First-principles data

## NbW4 (I4/mmm), neutral W vacancy (next to 8 W), 25-atom cell
DFT-r2SCAN results
mean outward shift of the defect site's first shell of neighbours: -0.036 Å
largest shift of a host atom: 0.043 Å

## AlSc3N4 (Pm-3m, cubic), neutral N-site vacancy (VN) (next to 6 Sc), 32-atom simulation cell
DFT-PBE results
calculated widest gap near the Fermi level: 0.578 eV
calculated gap between filled and empty levels: 0.000 eV

## AlNi (P2_13, cubic), (1 1 0) slab, 9.8 Å thick film
DFT-PBEsol results
calculated band gap: 0.00 eV
lab value: bulk AlNi (CsCl structure, Pm-3m): band gap 0 eV (metallic, no gap)

## WGeSi (I4mm, tetragonal)
DFT-PBE results
formation energy: -0.10 eV per atom

## WHfO4 (Cmmm, orthorhombic)
DFT-PBE results
lattice constant a: 6.827 Å
lattice constant b: 7.001 Å
lattice constant c: 3.067 Å
density: 9.659 g/cm³
mean distance to the nearest neighbour: 2.042 Å
shortest distance between two atoms: 2.014 Å

## Al5BP6 (Cm, monoclinic), neutral native Al interstitial (Al_i), 36-atom simulation cell
r2SCAN0 results
calculated widest gap near the Fermi level: 0.788 eV
calculated gap between filled and empty levels: 0.000 eV

## HgCdSTe (P3m1, trigonal), (11-20) slab, 6.6 Å thick film
DFT (LDA) results
electron affinity: 4.44 eV

## ReMoS2Te2 (Imm2, orthorhombic)
DFT-PBEsol results
remark: doubtful: the average over energy may be far from the value at the Fermi level itself, and can even change the other way
density of states within about 0.4 eV of the Fermi level: 0.397 states/eV per atom

## AlGaAsSb (R3m, rhombohedral)
DFT-PBEsol results
bulk modulus: 61 GPa

## NiPtSi2 (Pmc2_1, orthorhombic)
DFT-PBE results
volume: 13.8 Å³ per atom

## AlAg (Pmmn, orthorhombic), neutral Al-site vacancy (VAl), biaxial ε_∥ = -1.2% on (010), 32 atoms/cell
DFT-PBE results
density of states within about 0.4 eV of the Fermi level: 0.271 states/eV per atom

## NbTaN2 (Pmm2, orthorhombic), substitutional C impurity at the N site (CN) (next to 4 Nb and 2 Ta), 6.25% C substitution
DFT (LDA) results
lattice constant a: 2.847 Å
lattice constant b: 2.921 Å
lattice constant c: 5.066 Å
mean distance from the doped site to its 6 nearest neighbours: 2.206 Å
change in volume per atom: 0.270 %

## SnAu5 (R32, rhombohedral), substitutional Cd impurity at the Sn site (CdSn), 1-in-4 replacement
MACE-MPA-0 (machine-learned potential) results
substitution energy: -0.29 eV

## RhCo2Ni2 (Immm)
MACE-MPA-0 (machine-learned potential) results
volume: 11.8 Å³ per atom

## Al3PAs2 (Cm, monoclinic)
PET-MAD-S 1.6 (machine-learned potential) results
volume: 22.1 Å³ per atom

## VTiSe2Te2 (Pm, monoclinic)
PBE+D3(BJ) results
lattice constant a: 6.097 Å
lattice constant b: 3.519 Å
lattice constant c: 6.202 Å
density: 6.387 g/cm³
mean distance to the nearest neighbour: 2.570 Å
β of the conventional cell: 90.29 °